DFT results

Calculations on β-K₂AgF₄ with r2SCAN yield a rms displacement at 298 K (F, a) of 0.143 Å, a rms displacement at 298 K (F, b) of 0.135 Å and a rms displacement at 298 K (F, c) of 0.139 Å.